Simulation summary

protonolysis reaction Si(OCH<sub>3</sub>)<sub>4</sub>(g) + HCl(g) → SiCl(OCH<sub>3</sub>)<sub>3</sub>(g) + CH<sub>3</sub>OH(g) by PBE0-D3(BJ)//ωB97X-D3(BJ) -> ΔH of reaction at 298 K 4.9 kJ/mol
bimolecular gas-phase exchange ReF<sub>6</sub> + SiH<sub>2</sub>Cl<sub>2</sub> → ReClF<sub>5</sub> + SiH<sub>2</sub>ClF by r2SCAN-D4//ωB97X-D3(BJ) (remark: not checked against measurements; strong spin-orbit coupling is left out) -> ΔH of reaction at 298 K -37.4 kJ/mol
protonolysis reaction Ta(NH<sub>2</sub>)<sub>2</sub>F<sub>3</sub>(g) + NH<sub>3</sub>(g) → Ta(NH<sub>2</sub>)<sub>3</sub>F<sub>2</sub>(g) + HF(g) by ωB97M-V//ωB97X-D3(BJ) (remark: this method missed its lab check on transition metals' reaction enthalpies) -> ΔH of reaction at 298 K 89.1 kJ/mol, Gibbs free energy of reaction at 100 °C and 1 bar 92.1 kJ/mol, Gibbs free energy of reaction at 200 °C and 1 bar 92.5 kJ/mol, Gibbs free energy of reaction at 300 °C and 1 bar 92.6 kJ/mol, Gibbs free energy of reaction at 400 °C and 1 bar 92.4 kJ/mol
gas-phase reaction MoH2Cp2 + cyclo[NHSiH2NHSiH2] → MoH(NHSiH2NHSiH3)Cp2, second reactant: a molecular model of a silazane ring of two Si; surface modeled: silicon nitride by PW6B95-D3(BJ)//ωB97X-D3(BJ) (remark: not checked against measurements; a structure keeps a stray imaginary mode) -> ΔH of reaction at 298 K 0.2 kJ/mol